Computed values

DFT-HSE06 run on Zr3MoRu2Si3 (Cm), neutral zirconium vacancy (site 1 of 2), 27-atom cell finished: electronic density of states near the Fermi level (within about 0.4 eV) = 0.344 states/eV per atom
rev-vdW-DF2 run on CaRhZn (C2/m), silver-on-zinc substitution, 1 in 12 finished: electronic density of states near the Fermi level (within about 0.4 eV) = 0.610 states/eV per atom
DFT-PBEsol run on Hf3Zr3CoAlIn (P-6) finished: electronic density of states near the Fermi level (within about 0.4 eV) = 1.005 states/eV per atom, mixing energy relative to Hf3Zr3CoIn2 and Hf3Zr3CoAl2 in the P-62m structure = 0.154 meV per atom
v2-sregTM run on Ir2InO6 (P-31m) finished: electronic density of states near the Fermi level (within about 0.4 eV) = 0.599 states/eV per atom, spin polarisation near the Fermi level = -20.42 %, maximum atom-resolved spin moment = 0.864 Bohr magnetons
DFT-PBEsol run on CuNiIrS4 (Imma), neutral interstitial copper, 28-atom cell finished: electronic density of states near the Fermi level (within about 0.4 eV) = 0.477 states/eV per atom
DFT-PBEsol run on HfRhPtAl (I-4m2), Ga substituting for Al, 1 in 8 finished: electronic density of states near the Fermi level (within about 0.4 eV) = 0.332 states/eV per atom
BEEF-vdW run on epsilon-Fe5Al8, hafnium-on-aluminum substitution (12-fold site), 1 in 16 finished: electronic density of states near the Fermi level (within about 0.4 eV) = 0.628 states/eV per atom, spin polarisation near the Fermi level = -49.02 %, net μ_spin per cell = 14.77 Bohr magnetons, maximum atom-resolved spin moment = 1.895 Bohr magnetons
DFT-PBEsol run on Zr4IrGa (I422), neutral gallium vacancy, 24-atom cell finished: electronic density of states near the Fermi level (within about 0.4 eV) = 1.115 states/eV per atom
DFT-PBEsol run on Ru3CoAgAl5 (Cm), Pd substituting for Ru (next to 1 Ag, 7 Al, 2 Co and 4 Ru), 1 in 9 finished: electronic density of states near the Fermi level (within about 0.4 eV) = 0.554 states/eV per atom, spin polarisation near the Fermi level = -27.81 %, net μ_spin per cell = 6.427 Bohr magnetons, maximum atom-resolved spin moment = 1.723 Bohr magnetons
DFT (LDA) run on MgAg6Al (P4/mmm), mercury-on-aluminum substitution, 1 in 4 finished: electronic density of states near the Fermi level (within about 0.4 eV) = 0.286 states/eV per atom
DFT-PBEsol run on CuMnSnSe4 (Imma) finished: electronic density of states near the Fermi level (within about 0.4 eV) = 0.386 states/eV per atom, spin polarisation near the Fermi level = -4.18 %, maximum atom-resolved spin moment = 3.069 Bohr magnetons
DFT (LDA) run on MgHfZrPd (P4mm), tantalum-on-hafnium substitution, 1 in 8 finished: electronic density of states near the Fermi level (within about 0.4 eV) = 0.630 states/eV per atom
r²SCAN+rVV10 run on CaCu4P2 (R-3m), Si substituting for P, 1 in 8 finished: electronic density of states near the Fermi level (within about 0.4 eV) = 0.212 states/eV per atom
optB86b-vdW run on Nb3Se4 (P63/m), lutetium-on-niobium substitution, 1 in 12 finished: electronic density of states near the Fermi level (within about 0.4 eV) = 0.388 states/eV per atom
DFT-HSE06 run on D019 Fe3Ga (P63/mmc), silver-on-iron substitution, 16.7% Ag finished: electronic density of states near the Fermi level (within about 0.4 eV) = 0.336 states/eV per atom, spin polarisation near the Fermi level = -29.84 %, net μ_spin per cell = 13.73 Bohr magnetons, maximum atom-resolved spin moment = 2.998 Bohr magnetons
r²SCAN+rVV10 run on Ta6W2SeSTe14 (Pm) (remark: doubtful: the cells may differ in a second way, such as a distortion that only some of them made, so their differences needn't come from the stated change) finished: electronic density of states near the Fermi level (within about 0.4 eV) = 0.499 states/eV per atom, mixing energy relative to Ta3WSeTe7 and Ta3WSTe7 in the R3m structure = -4.465 meV per atom
LAK run on Hf2GeAs3 (P-4m2), neutral arsenic vacancy (5-fold site), 24-atom cell finished: electronic density of states near the Fermi level (within about 0.4 eV) = 0.250 states/eV per atom
r²SCAN-L run on Mg20NiRh15Bi4 (I4mm) finished: electronic density of states near the Fermi level (within about 0.4 eV) = 0.500 states/eV per atom
mTASK run on MgPtTe (F-43m), neutral Mg-on-Pt antisite, 24-atom cell finished: electronic density of states near the Fermi level (within about 0.4 eV) = 0.197 states/eV per atom
DFT (LDA) run on Ba2As (Pnma), neutral barium vacancy (9-fold site), 24-atom cell finished: electronic density of states near the Fermi level (within about 0.4 eV) = 0.804 states/eV per atom
DFT-PBEsol run on Zr6CoSn2 (P-62m), hafnium-on-zirconium substitution (13-fold site), 1 in 18 finished: electronic density of states near the Fermi level (within about 0.4 eV) = 1.033 states/eV per atom
rVV10 run on Eu3Bi2S4F4 (I4/mmm) finished: electronic density of states near the Fermi level (within about 0.4 eV) = 1.922 states/eV per atom, spin polarisation near the Fermi level = 92.21 %, maximum atom-resolved spin moment = 6.647 Bohr magnetons
DFT-r2SCAN run on Pd9In2Sb (P4/mmm) finished: electronic density of states near the Fermi level (within about 0.4 eV) = 0.568 states/eV per atom
r²SCAN+D3(BJ) run on TaNbN (P-3m1) finished: electronic density of states near the Fermi level (within about 0.4 eV) = 0.428 states/eV per atom